{"formula": "Si₃₂P₄O₇₄ supercell representing PSG with Si/P = 8", "case": "reaction P=O + HF → P(F)-OH of one molecule with one P=O bond, at one 1.45 Å bond picked for a low transition state, with the attacked P bonded to 4 O, and the double bond's O to 1 P, before the molecule comes", "xc": "r²SCAN+rVV10", "remark": "the glass is a bond-switching model", "atoms-in-molecules (AIM) charge on the P undergoing attack [e]": 3.77, "AIM charge on the O of the double bond [e]": -1.47}